Calculated properties

HfVO4 (space group Pc, monoclinic) by DFT (PBEsol) → cell volume per atom 10 Å^3/atom
Ta2O5 (space group I4/mmm) by DFT (PBEsol) → relative energy vs. the Cm polymorph 120.6 meV atom⁻¹
Sr6SiN2S (space group P4/mmm) by PET-MAD-S 1.6 (machine-learned potential) → formation energy -0.9 eV atom⁻¹
Ru3SiGe4 (space group P3m1, trigonal) by optB88-vdW → near-Fermi-level density of states (DOS, window half-width ≈ 0.2 eV) 0.729 states/eV per atom
SrAl2HfO6 (space group Imm2) by DFT (PBE) (remark: doubtful) → direction-averaged hole mass m_h (harmonic mean) 1.248 m_e
Zn4InScO7 (space group P63/mmc, hexagonal), (0001)-plane biaxial strain: +3%, cell clamped out of plane by DFT (PBE) → CBM effective mass 0.19 m_e
VTaHfC3 (space group P3m1, trigonal) by PET-OMat-S (machine-learned potential) (remark: without LO-TO splitting) → highest optical phonon frequency at Γ 641 cm-1
AgTaO3 (space group R-3c) by HSE06@PBE → calculated energy gap 3.7 eV
romarchite (tin monoxide), biaxially strained by -0.75% in the (001) plane by PBE+D3(BJ) → lattice constant a 3.809 angstrom, c 4.779 angstrom, ρ 6.453 g/cm^3, mean nearest-neighbour distance 2.234 angstrom, shortest Sn–neighbor distance in the first coordination shell 2.234 angstrom, first-shell Sn bond distance (max.) 2.234 angstrom [measured: unstrained SnO (tetragonal, P4/nmm): a = 3.8, c = 4.84 Å, density 6.45 g/cm³ (298 K)]
Ga2Se2Te (space group R-3m, rhombohedral) by HSEsol → calculated energy gap 0.0 eV
t-hafnium oxide, biaxially strained by -3.6% in the (100) plane by DFT (LDA) (remark: doubtful) → direction-averaged hole mass m_h (harmonic mean) 3.040 m_e
BST50 (BaSrTi2O6) (space group Fm-3m, cubic), under uniaxial strain of -3% in the [001] direction, other dimensions fixed by DFT (PBE) → mean nearest-neighbour distance 2.128 angstrom, shortest O–neighbor distance in the first coordination shell 1.935 angstrom, first-shell O bond distance (max.) 1.995 angstrom
AuAgSn2 (space group P-6m2, hexagonal) by DFT (LDA) (remark: doubtful: it includes the strain energy of another functional's geometry) → formation energy -0.1 eV atom⁻¹
InGaS2 (space group P63mc, hexagonal) by PET-OMat-S+D3(BJ) (machine-learned potential) → bulk modulus 32 GPa
KBiRu2O6 (space group Imm2, orthorhombic), uniaxially strained by -4.5% along [001] by DFT (PBEsol) → cell volume per atom 12 Å^3/atom
RuFe (space group Cm, monoclinic), biaxially strained by +1% in the (001) plane by DFT (PBEsol) (remark: doubtful) → first-shell Fe bond distance (max.) 2.653 angstrom, out-of-plane strain normal to (001) -0.817 %